Calculated properties

compound	symmetry	system	functional	remark	result
HfMoCN(112̄0) slab	P3m1, trigonal	film thickness 4.4 Å	LDA	-	average nearest-neighbour interatomic distance 2.056 Å; film thickness (nucleus to nucleus) 3.010 Å; shortest interatomic contact 1.999 Å
L10 NiFe(101) slab	P4/mmm, tetragonal	film thickness 16.5 Å	PBE	-	average nearest-neighbour interatomic distance 2.493 Å; film thickness (nucleus to nucleus) 14.36 Å; shortest interatomic contact 2.472 Å
Ag(111) slab	Fm3̄m, cubic	film thickness 4.7 Å	PBEsol	-	average nearest-neighbour interatomic distance 2.836 Å; film thickness (nucleus to nucleus) 2.304 Å; shortest interatomic contact 2.836 Å
AgAl₃(010) slab	C2/m, monoclinic	film thickness 4.4 Å	PBE	-	average nearest-neighbour interatomic distance 2.772 Å; film thickness (nucleus to nucleus) 2.963 Å; shortest interatomic contact 2.752 Å
InGaAlAs3	P3m1	(11-20) surface, 4.1 Å film	PBEsol	-	average nearest-neighbour interatomic distance 2.439 Å; film thickness (nucleus to nucleus) 2.844 Å; shortest interatomic contact 2.398 Å
PdNiGe₂(100) slab	Pmn2₁, orthorhombic	film thickness 5.3 Å	PBEsol	-	average nearest-neighbour interatomic distance 2.355 Å; film thickness (nucleus to nucleus) 3.555 Å; shortest interatomic contact 2.298 Å
Ti₂NbN₃(001) slab	Immm, orthorhombic	film thickness 13.7 Å	PBE	-	average nearest-neighbour interatomic distance 2.100 Å; film thickness (nucleus to nucleus) 12.24 Å; shortest interatomic contact 2.011 Å
WSeTe	P6₃mc, hexagonal	two-dimensional structure, 2L	PBE+D3(BJ)	-	average nearest-neighbour interatomic distance 2.605 Å; thickness d from the bottommost to the topmost atom 10.15 Å; mean interlayer d-spacing 6.640 Å
NiV₂O₆	C2/m, monoclinic	two-dimensional structure, 2L	rev-vdW-DF2	-	average nearest-neighbour interatomic distance 1.729 Å; thickness d from the bottommost to the topmost atom 13.27 Å; mean interlayer d-spacing 7.188 Å
L12 Fe₃Ni(111) slab	-	film thickness 4.1 Å	PBEsol	-	average nearest-neighbour interatomic distance 2.457 Å; film thickness (nucleus to nucleus) 2.119 Å; shortest interatomic contact 2.455 Å
NbVAsP(100) slab	Imm2, orthorhombic	film thickness 6.6 Å	PBE	-	average nearest-neighbour interatomic distance 2.420 Å; film thickness (nucleus to nucleus) 5.564 Å; shortest interatomic contact 2.346 Å
NiSO	R3m, rhombohedral	two-dimensional structure, 2L	rev-vdW-DF2	-	average nearest-neighbour interatomic distance 1.940 Å; thickness d from the bottommost to the topmost atom 6.021 Å; mean interlayer d-spacing 3.891 Å
Sc₃Al₂N₅(100) slab	C2/m, monoclinic	film thickness 17.6 Å	r2SCAN	-	average nearest-neighbour interatomic distance 2.050 Å; film thickness (nucleus to nucleus) 16.51 Å; shortest interatomic contact 1.847 Å
CuInP₂Se₆	P3̄1c, trigonal	two-dimensional structure, 1-layer-thick film	PBE+D3(BJ)	-	average nearest-neighbour interatomic distance 2.314 Å; thickness d from the bottommost to the topmost atom 3.424 Å; a-axis length 6.358 Å
CoCuGaAs(010) slab	Pmn2₁, orthorhombic	film thickness 5.8 Å	PBE	-	average nearest-neighbour interatomic distance 2.429 Å; film thickness (nucleus to nucleus) 5.150 Å; shortest interatomic contact 2.263 Å
CdHgTe2	-	(11-20) film, about 9 Å thick ({110} on the underlying cubic axes), with S for the outermost Te	PBEsol	-	average nearest-neighbour interatomic distance 2.593 Å; thickness d from the bottommost to the topmost atom 6.531 Å; distance from a substituted site to the nearest host atom in the film 2.501 Å
CuPt-ordered GaInAs₂(112̄0) slab	-	film thickness 8.3 Å	r2SCAN	-	average nearest-neighbour interatomic distance 2.488 Å; film thickness (nucleus to nucleus) 7.071 Å; shortest interatomic contact 2.430 Å
Ga₂AsSb(112̄0) slab	P3m1, trigonal	film thickness 4.2 Å	r2SCAN	-	average nearest-neighbour interatomic distance 2.446 Å; film thickness (nucleus to nucleus) 2.859 Å; shortest interatomic contact 2.393 Å
Fe2SSe	P4mm	sheet, 2 layers	rev-vdW-DF2	doubtful	average nearest-neighbour interatomic distance 2.194 Å; thickness d from the bottommost to the topmost atom 7.850 Å; mean interlayer d-spacing 5.237 Å
Sn2GeSTe2	P3m1	(11-20) surface, 8.4 Å film	PBEsol	-	average nearest-neighbour interatomic distance 2.702 Å; film thickness (nucleus to nucleus) 6.668 Å; shortest interatomic contact 2.425 Å
NaCl-type SnSe(001) slab	-	film thickness 17.8 Å	PBEsol	-	average nearest-neighbour interatomic distance 2.797 Å; film thickness (nucleus to nucleus) 14.79 Å; shortest interatomic contact 2.762 Å
Ti₃NbAl₂C₂(112̄0) slab	P3m1, trigonal	film thickness 6.1 Å	PBE	-	average nearest-neighbour interatomic distance 2.217 Å; film thickness (nucleus to nucleus) 4.585 Å; shortest interatomic contact 1.992 Å
phenacite-type Ge₃N₄(0001) slab	-	film thickness 4.7 Å	PBE	-	average nearest-neighbour interatomic distance 1.800 Å; film thickness (nucleus to nucleus) 3.825 Å; shortest interatomic contact 1.743 Å
WSn₂(0001) slab	P6₂22, hexagonal	film thickness 10.0 Å	r2SCAN	-	average nearest-neighbour interatomic distance 2.768 Å; film thickness (nucleus to nucleus) 7.788 Å; shortest interatomic contact 2.682 Å
wurtzite AlN	P63mc	(11-20) surface, 7.8 Å film	PBE	-	average nearest-neighbour interatomic distance 1.848 Å; film thickness (nucleus to nucleus) 6.240 Å; shortest interatomic contact 1.796 Å
CaAg(010) slab	Cmcm, orthorhombic	film thickness 17.1 Å	PBE	-	average nearest-neighbour interatomic distance 3.028 Å; film thickness (nucleus to nucleus) 14.51 Å; shortest interatomic contact 2.872 Å
Pt₃Au₂Ag(010) slab	Amm2, orthorhombic	film thickness 8.3 Å	PBEsol	-	average nearest-neighbour interatomic distance 2.656 Å; film thickness (nucleus to nucleus) 7.281 Å; shortest interatomic contact 2.573 Å
PtS₂(001) slab	Pnnm, orthorhombic	film thickness 5.5 Å	PBEsol	-	average nearest-neighbour interatomic distance 2.171 Å; film thickness (nucleus to nucleus) 3.529 Å; shortest interatomic contact 2.091 Å
Hf4ZrC5	C2/m	(100) surface, 4.7 Å film	PBEsol	-	average nearest-neighbour interatomic distance 2.142 Å; film thickness (nucleus to nucleus) 3.393 Å; shortest interatomic contact 2.125 Å
manganosite (MnO)	-	(110) slab, film thickness 7.9 Å	PBE	not the ground state	average nearest-neighbour interatomic distance 2.125 Å; film thickness (nucleus to nucleus) 6.119 Å; shortest interatomic contact 2.053 Å
Y₂GaSn₂As(010) slab	Amm2, orthorhombic	film thickness 4.4 Å	PBE	-	average nearest-neighbour interatomic distance 2.878 Å; film thickness (nucleus to nucleus) 2.777 Å; shortest interatomic contact 2.845 Å
TaNbN₂(112̄0) slab	P6̄m2, hexagonal	film thickness 8.8 Å	PBEsol	-	average nearest-neighbour interatomic distance 2.139 Å; film thickness (nucleus to nucleus) 7.157 Å; shortest interatomic contact 2.033 Å